First-principles data

Within PBE+D3(BJ), a 2D sheet of orthorhombic antimony triselenide (Pnma) (2-layer slab) is found to have an E_vac − E_CBM of 4.23 eV. In the lab, Sb2Se3 (Pnma) shows an electron affinity of 4.15 eV. Within DFT-LDA, monoclinic HfSSe (Cm) is found to have a calculated E_g^dir of 0.583 eV.